{"formula": "wurtzite GaN", "sg": "P63mc", "case": "Ca on Ga's site next to Sn on Ga's site, charge +1, spin 1/2, about C1 symmetry, nucleus: Ga with 4 N at 1.93 to 1.95 Å, 4.65 Å from the atom with the most spin", "xc": "HSE06", "remark": "the sign means little, as η is near 1", "e²qQ/h for ⁶⁹Ga [MHz]": 4.84, "η_EFG": 0.96}